DFT results

DFT (r2SCAN) run on MnWVTi in F-43m, point defect Li_Mn, on 1 of 8 sublattice sites finished: density of states N(E) averaged over approximately EF ± 0.4 eV = 1.141 states/eV per atom
r2SCAN-L run on Rb4ICl7 in Amm2 finished: computed band gap = 2.28 eV